{"formula": "loss of one H atom from adsorbed NH2 to the Ir(111) surface, leaving NH* and H*", "xc": "rev-vdW-DF2", "N-H distance in the transition state (breaking bond) [Å]": 1.36, "magnitude of the transition state's imaginary frequency (rigid slab) [cm-1]": 1123, "net Bader charge on the adsorbate in the transition state [e]": -0.35, "zero-point correction to the forward barrier [eV]": -0.19}
{"formula": "(OH + H)/Si(100)-(2×1) (1 OH and 1 H per dimer, all OH on the same side of the row)", "case": "reaction OH* + BuSH → SBu* + H2O (BuSH = butanethiol), supercell area of 1.18 nm²", "xc": "ωB97M-V//r2SCAN+rVV10", "remark": "r2SCAN+rVV10 missed its lab check on barriers", "activation barrier (from the adsorbed state) [eV]": 1.15, "transition-state energy (relative to the separated reactants) [eV]": 0.50}
{"formula": "the gas-phase dissociative electron attachment e⁻ + MgCpBr → MgBr⁻ + Cp", "xc": "CCSD(T)//ωB97X-D3(BJ)", "remark": "not checked against measurements", "thermochemical threshold energy at 0 K [eV]": 1.99}
{"formula": "acid dissociation equilibrium [Rh(H2O)6]³⁺ ⇌ [Rh(OH)(H2O)5]²⁺ + H⁺ in water", "xc": "r2SCAN-D4/SMD//B3LYP-D4 with no outer waters and a literature proton hydration energy", "remark": "the same calculation in ωB97M-V/SMD missed its lab check; the method's mean absolute error on like measurements is 4.0 log units", "pKa at 25 °C": -4.7}
{"formula": "hexagonal La2O3", "sg": "P-3m1", "case": "N on O's site next to a vacancy of La, in its lowest form at each charge", "xc": "DFT-r2SCAN", "remark": "not checked against measurements", "relaxation volume (charge +1, Fermi level at the valence band top) [Å³]": 2.8, "relaxation volume (charge +1, Fermi level at the conduction band bottom) [Å³]": 3.1}
{"formula": "clean Ru(0001)", "case": "one impact of a neutral 35 eV Ar atom, arriving at 90° to the surface plane, directed at a point 0.1 Å from the center of the broadest gap among the uppermost atoms, line of approach 1.46 and 1.58 Å from two top ruthenium atoms, target at 0 K, depths beneath the host's outermost atom, negative toward the vacuum", "xc": "r2SCAN molecular dynamics", "remark": "one trajectory, not a mean", "depth of the projectile (at 1 fs) [Å]": -3.87, "depth of the projectile (at 6 fs) [Å]": -3.22, "depth of the projectile (at 11 fs) [Å]": -2.57, "depth of the projectile (at 16.1 fs) [Å]": -1.92, "depth of the projectile (at 21.3 fs) [Å]": -1.28, "depth of the projectile (at 27.5 fs) [Å]": -0.65}
{"formula": "isolated Al adatom on Pt(111)", "xc": "transition-state theory on RPBE with r2SCAN+rVV10's prefactor", "remark": "the same calculation in r2SCAN+rVV10 missed its lab check on barriers", "rate per path of hopping in the easiest direction (25 °C) [s⁻¹]": 6.7e+08, "rate per path of hopping in the easiest direction (100 °C) [s⁻¹]": 4e+09, "rate per path of hopping in the easiest direction (250 °C) [s⁻¹]": 3.1e+10, "rate per path of hopping in the easiest direction (400 °C) [s⁻¹]": 9.5e+10}
{"formula": "OH-terminated amorphous HfO2 (6.7 OH nm⁻²)", "case": "MoO2Cl2 adsorbed, supercell area of 1.19 nm²", "xc": "r2SCAN+rVV10", "remark": "one patch of a glass that a learned potential made", "change in the cell's dipole moment on adsorption (positive if its positive end points outward) [e Å]": -0.54, "zero-point correction to the adsorption energy [eV]": 0.04, "harmonic entropy of adsorption (250 °C, 1 bar) [J/(mol K)]": -198}
{"formula": "a-Si3N4 with 4.3 NH2/nm² and 4.3 NH/nm²", "case": "reaction [C4H10O3Si]H* + HfCp(NMe2)3 → [C4H10O3Si]Hf(C5H5)(NMe2)2* + HNMe2 (HfCp(NMe2)3 = (cyclopentadienyl)tris(dimethylamido)hafnium) at a full inhibitor layer of butyltrihydroxysilane (bound by Si(nBu)(OH)3 + NH2* → SiC4H11O3* + NH3; 3.4 per nm²), supercell area of 1.16 nm²", "xc": "ωB97M-V//r2SCAN+rVV10", "remark": "not checked against measurements; its edge-sharing tetrahedra may be unusually reactive; one patch of a glass that a learned potential made; the separated products may be too high; the slab has a lower form", "reaction energy (from the separated reactants to the separated products) [eV]": -0.96}
{"formula": "substitutional Al at the Ni site 0.3 Å below the Ni/Si-terminated NiSi(111) surface", "case": "unit cell with b < a < c", "xc": "rev-vdW-DF2", "height of Al above the clean surface's top atoms [Å]": 0.29, "displacement of Al from the lattice site [Å]": 0.64, "distance from Al to the nearest Si [Å]": 2.46, "distance from Al to the nearest Ni [Å]": 2.65, "Bader charge of Al [e]": 1.39, "largest displacement of a host atom [Å]": 0.45}
{"formula": "the reaction MoI2* → MoI* + I* on Mo(321)", "xc": "RPBE//rev-vdW-DF2", "remark": "this method puts whole depositions too far uphill", "reaction energy (each species adsorbed separately) [eV]": -0.01}
{"formula": "a stack of amorphous HfO2 between TaN(001) electrodes", "case": "interface 1", "xc": "DFT-r2SCAN", "remark": "one small model of the interface", "areal density of N-Hf bonds from electrode to oxide [per nm²]": 5.6, "mean length of N-Hf bonds from electrode to oxide [Å]": 2.27, "areal density of Ta-O bonds from electrode to oxide [per nm²]": 9.6, "mean length of Ta-O bonds from electrode to oxide [Å]": 2.13}
{"formula": "CoLuGe2", "sg": "Cmcm", "case": "r²SCAN geometry, a < c < b setting", "xc": "HSE06 + Boltzmann transport with a constant relaxation time", "remark": "the same calculation in r2SCAN missed its lab check on Hall coefficients for a constant mean free path; so anisotropic that a polycrystal's value can lie far from the mean", "ordinary weak-field Hall coefficient at 295 K (negative if electron-like) (field along a) [×10⁻¹⁰ m³/C]": 2.46, "ordinary weak-field Hall coefficient at 295 K (negative if electron-like) (field along b) [×10⁻¹⁰ m³/C]": 0.541, "ordinary weak-field Hall coefficient at 295 K (negative if electron-like) (field along c) [×10⁻¹⁰ m³/C]": 0.887, "ordinary weak-field Hall coefficient at 295 K (negative if electron-like) (averaged over directions) [×10⁻¹⁰ m³/C]": 1.30}
{"formula": "gaseous ReBr", "case": "name: rhenium monobromide", "xc": "binary-encounter-Bethe (BEB) theory on Hartree-Fock orbitals with an ωB97M-V threshold", "remark": "not checked against measurements; Hartree-Fock's electronic state may differ from DFT's; a ground state's spin is unsure", "total electron-impact ionization cross section at 8 eV [Å²]": 0.0165, "total electron-impact ionization cross section at 10 eV [Å²]": 0.338, "total electron-impact ionization cross section at 12 eV [Å²]": 1.08, "total electron-impact ionization cross section at 15 eV [Å²]": 2.75, "total electron-impact ionization cross section at 20 eV [Å²]": 5.21, "total electron-impact ionization cross section at 30 eV [Å²]": 7.89}
{"formula": "rock-salt zirconium(III) nitride", "sg": "Fm-3m", "case": "substitutional F on the N site (F_N)", "xc": "DFT-PBEsol", "remark": "not checked against measurements", "change in formation energy at a hydrostatic volume change of -1.5% [meV]": 90, "change in formation energy at a hydrostatic volume change of +1.5% [meV]": -95, "change in formation energy at -2% biaxial strain in the (001) plane [meV]": 170, "change in formation energy at +2% biaxial strain in the (001) plane [meV]": -219, "change in formation energy at -1% strain under uniaxial stress along [100] [meV]": 39, "change in formation energy at +1% strain under uniaxial stress along [100] [meV]": -45}
{"formula": "a Si dangling bond (backed by three C) with P in place of the Si near the interface of SiO2 on the polar faces of 4H-SiC (model 3)", "case": "0.7 Å into the 4H-SiC from interface 1, the Si face, (0001), of 4H-SiC against SiO2", "xc": "DFT-HSE06", "remark": "one site in one model", "net spin moment (charge state 0) [μB]": 0.00, "length of the P atom's shortest bond, to C (charge state 0) [Å]": 1.89, "intrinsic atomic orbital (IAO) charge of the P atom (charge state 0) [e]": 0.53}
{"formula": "Ni-substituting S at the [001] symmetric tilt Σ5 (310) grain boundary in CsCl-type NiAl", "case": "one impurity atom per 0.78 nm²", "xc": "DFT-r2SCAN", "remark": "not checked against measurements; the host has moments that may be an artifact", "Rice-Wang change in the work of separation per solute atom (negative if embrittling) (solute at its most stable site on either fracture surface) [eV]": -2.68, "change in the work of separation per area (solute at its most stable site on either fracture surface) [J/m²]": -0.55, "free-surface segregation energy from a substitutional site in bulk NiAl (negative if bound) (solute at its most stable site on either fracture surface) [eV]": -4.67}
{"formula": "bare amorphous InGaZnO4 substrate", "case": "Cl atom (in BCl2; bonded to B, and to Zn of the surface) of reacted BCl3 (split into BCl2 (on O and Zn) and Cl (on Ga)), 0.86 nm⁻² coverage", "xc": "HSE06 ΔSCF on r2SCAN+rVV10 geometries", "remark": "its lab check passed, but had no case like this; one small patch, and a learned potential made the glass; other products may be lower", "core-level Cl 2p3/2 binding energy (from the vacuum level of the adsorbate-free surface, calibrated to one measured line) [eV]": 206.14}
{"formula": "stack of HfO2 (monoclinic, (010) orientation) between TiN(001) electrodes with its oxygen content raised by 3.7 atoms/nm²", "case": "Hf atom (bonded to 7 O at 2.16 to 2.30 Å and 1 C at 2.25 Å; bonded to the added C; 3.1 Å into the monoclinic HfO2(010) from the electrode's outer plane) at C on O's site (2.2 Å into the monoclinic HfO2(010) from the electrode's outer plane) in a stack", "xc": "DFT-r2SCAN", "remark": "one small model of the interface", "Bader charge of Hf (ground state) [e]": 2.63, "gain of electrons on the atom with a core hole (in the bands within about 1 eV of the Fermi level)": 0.18}
{"formula": "gas-phase dissociation SiF4(PMe3)⁺ (in loosely held pieces) → SiF3(PMe3)⁺ + F", "xc": "ωB97M-V//ωB97X-D3(BJ)", "remark": "not checked against measurements", "dissociation energy at 0 K [eV]": 3.54}
{"formula": "an extra B atom in amorphous Ta2N", "case": "relaxed from the largest voids, mean over sites", "xc": "PBEsol on r2SCAN geometries", "remark": "the same calculation in r2SCAN missed its lab check; a learned potential made the glass; some hops end in hardly any well; the glass settled further at some sites; single hops understate the barrier to diffusion", "barrier of the easiest single hop [eV]": 1.24, "solution energy at the easiest hop's saddle (against bulk B) [eV]": 0.66}
{"formula": "gaseous isopropoxodimethylindium (InMe2(OiPr))", "case": "In atom (bonded to O and 2 C), isolated molecule", "xc": "r2SCAN ΔSCF on r2SCAN+rVV10 geometries", "remark": "its lab check passed, but lacked some of these elements; its calibration, in a metal, may not carry over", "core-level In 3d5/2 binding energy (from the vacuum level, calibrated to one measured line) [eV]": 450.71}
{"formula": "gaseous Ga(CF3)", "case": "name: (trifluoromethyl)gallium", "xc": "ωB97X-D3(BJ)", "Ga-C distance [Å]": 2.132}
{"formula": "gas-phase dissociation InH2(OMe) → InH(OMe) + H", "xc": "B2GP-PLYP-D3(BJ)//ωB97X-D3(BJ)", "remark": "not checked against measurements", "bond dissociation energy at 0 K [eV]": 2.85}
{"formula": "the gas-phase dissociative electron attachment e⁻ + PH2(SiH3) → PH2⁻ + SiH3", "xc": "CCSD(T)//ωB97X-D3(BJ)", "remark": "not checked against measurements", "thermochemical threshold energy at 0 K [eV]": 1.77}
{"formula": "alpha-cristobalite SiO2 (101) surface carrying 4.9 × 10¹⁴ single silanols/cm²", "case": "band of the O-H stretch of hydrogen-bonded OH bonded to Si (one mode per cell) at the reacting site before the step Hf-O-H* + SiH3(NiPr2) → Hf-O-SiH3* + HNiPr2 (earlier: HfCl4 binds at O-H and loses Cl as HCl, then H2O replaces the grafted group's Cl with OH, releasing HCl (three times)), simulation cell of 1.6 nm²", "xc": "r2SCAN+rVV10", "mean length of the stretching bonds [Å]": 0.982, "Cartesian force constant between the bond's two atoms (along the bond) [eV/Å²]": 39.9, "hydrogen-bond length from H to O [Å]": 1.77}
{"formula": "OH⁻-mediated Si–Sn bond scission in the SiGeSn model cluster SiH2(OH)-SnH3 in water", "case": "with 3 extra explicit water molecules and 1 M etchant, via an associative route", "xc": "ωB97M-V/SMD//B3LYP-D4", "remark": "this method missed its lab check", "Gibbs energy of the product complex relative to the separated reactants (25 °C) [kJ/mol]": -87.8}
{"formula": "aqueous-phase deprotonation reaction C10H17N2O8⁺ → C10H16N2O8 + H⁺", "case": "ligand, in any protonation state: ethylenediaminetetraacetate", "xc": "r2SCAN-D4/SMD//B3LYP-D4 with no outer waters and a literature proton hydration energy", "remark": "the same calculation in ωB97M-V/SMD missed its lab check; the method's mean absolute error on like measurements is 3.4 log units", "pKa at 25 °C": 1.1}
{"formula": "a-InGaZnO (In:Ga:Zn = 2:2:1)", "case": "Zn atom (bonded to 4 O; 3.65 Å from the defect) at interstitial H (charge +1; as a hydroxyl; nearest metals In at 2.5 Å, In at 2.7 Å, In at 2.7 Å, In at 2.7 Å and Zn at 2.7 Å)", "xc": "HSE06 on r2SCAN geometries", "remark": "such values missed their lab check; a learned potential made the glass; includes a lasting rearrangement of the glass", "quadrupole coupling C_Q of ⁶⁷Zn [MHz]": 16.2}
{"formula": "gas-phase dissociative electron attachment e⁻ + Si(nPr)(OMe) → Si(nPr)⁻ + OCH3", "xc": "B2GP-PLYP-D3(BJ)//ωB97X-D3(BJ)", "remark": "not checked against measurements", "thermochemical threshold energy at 0 K [eV]": 3.86}
{"formula": "Ir4F20(s)", "case": "hypothetical molecular crystal isostructural with its rhodium counterpart, space group P21/c, 2 formula units per primitive cell", "xc": "rev-vdW-DF2", "density [g/cm³]": 5.718, "lattice constant along the unique axis [Å]": 9.945}
{"formula": "gaseous Al(dmap)I2", "case": "dmap: 1-dimethylamino-2-propoxide", "xc": "PBE0-D3(BJ)", "Al-N distance (centre to ligand) [Å]": 2.024, "Al-O distance (centre to ligand) [Å]": 1.725, "shortest Al-I distance (centre to ligand) [Å]": 2.497, "longest Al-I distance (centre to ligand) [Å]": 2.514, "intrinsic atomic orbital charge on the central Al [e]": 0.80, "Bader charge on the central Al [e]": 2.36}